DFT results

Compound  System  Theory  Remark  Result
the reaction Ru(cymene)(chd)* → Ru(cyclo[CH2CHCHCHCHCH])(cymene)* + H* on Ru(0001) precovered with 5.0 H per nm²  1.59 nm² cell, chd: 1,3-cyclohexadiene, cymene: p-cymene  RPBE//rev-vdW-DF2  the search may have missed a lower arrangement of the layer; the reactant is unbound in this method, so this means little  activation barrier from the adsorbed reactant 0.13 eV
the reaction CH3C(CH2)CH3* → CH3C(CH2)CH2* + H* on Mo(321)  -  RPBE//rev-vdW-DF2  -  activation barrier from the adsorbed reactant 0.45 eV; energy of the transition state relative to the gas-phase reactant -0.34 eV
F–H bond cleavage in adsorbed HF on Ir(111), leaving F* and H*  -  RPBE//rev-vdW-DF2  -  activation barrier from the adsorbed reactant 0.77 eV; energy of the transition state relative to the gas-phase reactant 0.74 eV
the reaction CCHCHCHCCHCH2CO* → CH2CHCCHCHCHC* + CO* on Rh(111)  -  RPBE//rev-vdW-DF2  -  activation barrier from the adsorbed reactant 0.86 eV